Computed values

At the r2SCAN level, amorphous InGaZnO4 with one added Cr atom (net charge +4, mean of per-cell minimum-energy sites) (remark: a learned potential made the glass) shows a QB(Cr) of 2.03 e and a total spin moment M_tot of 2 μB.